Simulation summary

According to r²SCAN+U, rhombohedral zinc cobalt fluoride (ZnCoF6) [R-3] has a B0 of 44 GPa.